{"compound": "lanthanum yttrium silicide La3Y2Si3", "space_group": "P63/mcm", "method": "DFT (r2SCAN)", "total magnetic moment per atom [μB/atom]": 0.30}
{"compound": "copper mercury iodide Cu2HgI4", "space_group": "I-4", "method": "r2SCAN+D4", "smallest energy separation to the next band among states near the valence band maximum [eV]": 0.00, "m_h* along the lightest direction [m_e]": 1.13, "maximum eigenvalue of the hole effective-mass tensor [m_e]": 1.20, "energy separation to the next band at the valence band maximum [eV]": 0.00, "max(m_e*, m_h*) over all directions [m_e]": 1.20, "maximum DOS mass m_d* of the two carrier types [m_e]": 2.33}
{"compound": "TlIn3I3Br", "space_group": "Pm", "method": "r2SCAN+rVV10, averaged at 300 K", "⟨m_h*⟩ [m_e]": 0.36}
{"compound": "Cu4HfS4", "space_group": "I-42m", "method": "r2SCAN+rVV10", "calculated density [g cm⁻³]": 5.77, "E_compound − E_competing phases [meV atom⁻¹]": 66, "cohesive energy E_c [eV/atom]": 4.64}